Re2VSe5Te (Cm)
functional: r²SCAN+D3(BJ)
mean Re–neighbor distance (6 nearest neighbors): 2.533 angstrom